Calculated properties

[rev-vdW-DF2] clean copper (111) surface, ordered monolayer of the amine C6H7N (R-NH2 → RNH2*, R = phenyl), packing density 4.55 molecules/nm², 2 per supercell (remark: not checked against measurements): work function of the uncoated surface = 5.06 eV